Calculated properties

## SrZnPF (space group P4/nmm, No. 129)
HSE06 with spin–orbit coupling results
undoped conductivity over relaxation time (a, 900 K): 0.00046 ×10¹⁸ per Ω m s
undoped conductivity over relaxation time (c, 900 K): 2e-05 ×10¹⁸ per Ω m s

## InGeS3 (space group C2/m), electrons
HSE06 with spin–orbit coupling results
Seebeck coefficient at 900 K (doping 1e+18 per cm³): -606 μV/K
Seebeck coefficient at 900 K (doping 1e+19 per cm³): -409 μV/K
Seebeck coefficient at 900 K (doping 1e+20 per cm³): -220 μV/K
Seebeck coefficient at 900 K (doping 1e+21 per cm³): -68 μV/K

## La2RhIrB2N2 (space group P-4m2, No. 115)
r²SCAN results
resistivity at 300 K (a): 18 μΩ cm
resistivity at 300 K (c): 21 μΩ cm

## Ba2ZnSi2O7 (space group C2/c, No. 15), conduction electrons
HSE06 with spin–orbit coupling results
Seebeck coefficient at 600 K (doping 1e+18 per cm³): -473 μV/K
Seebeck coefficient at 600 K (doping 1e+19 per cm³): -278 μV/K
Seebeck coefficient at 600 K (doping 1e+20 per cm³): -110 μV/K

## ZnMn(SeO4)2 (space group I-4m2)
r2SCAN+U results
calculated least direct gap: 2.45 eV

## SrBPO5 (space group P3121, No. 152), conduction electrons
r2SCAN with spin–orbit coupling results
Seebeck coefficient at 600 K (doping 1e+18 per cm³): -493 μV/K
Seebeck coefficient at 600 K (doping 1e+19 per cm³): -297 μV/K
Seebeck coefficient at 600 K (doping 1e+20 per cm³): -123 μV/K

## BaSrHfZrO6 (space group P21, No. 4)
r²SCAN results
rms displacement at 298 K (Hf, a): 0.055 Å
rms displacement at 298 K (Hf, b): 0.055 Å
rms displacement at 298 K (Hf, c): 0.056 Å
rms displacement at 298 K (Zr, a): 0.056 Å
rms displacement at 298 K (Zr, b): 0.057 Å
rms displacement at 298 K (Zr, c): 0.057 Å

## TiPdSi (space group Pnma, No. 62), conduction electrons
HSE06 with spin–orbit coupling results
Seebeck coefficient at 900 K (doping 1e+18 per cm³): 21 μV/K
Seebeck coefficient at 900 K (doping 1e+19 per cm³): 20 μV/K
Seebeck coefficient at 900 K (doping 1e+20 per cm³): 12 μV/K
Seebeck coefficient at 900 K (doping 1e+21 per cm³): -45 μV/K

## BaSr2Fe2O6 (space group I4/mmm), at 300 K
r2SCAN+U results
lattice thermal conductivity within one 100 nm grain (a): 3.7 W/(m K)
lattice thermal conductivity within one 100 nm grain (b): 3.7 W/(m K)
lattice thermal conductivity within one 100 nm grain (c): 2.6 W/(m K)

## In4GeSb2Te (space group I-42m, No. 121), at 600 K
r2SCAN+rVV10 results
lattice thermal conductivity within one 100 nm grain (a): 1.6 W/(m K)
lattice thermal conductivity within one 100 nm grain (b): 1.6 W/(m K)
lattice thermal conductivity within one 100 nm grain (c): 1.5 W/(m K)

## SrNi2TeO6 (space group R3), at 300 K
r2SCAN+U results
frequency below which heat is carried in 100 nm grains (50%): 67 cm-1
frequency below which heat is carried in 100 nm grains (90%): 162 cm-1

## Lu2Ti2O7 (space group C2/m, No. 12)
r²SCAN results
vibrational free energy (50 K): 67 meV/atom
vibrational free energy (100 K): 65 meV/atom
vibrational free energy (200 K): 55 meV/atom
vibrational free energy (298 K): 38 meV/atom
vibrational free energy (600 K): -52 meV/atom
vibrational free energy (1000 K): -225 meV/atom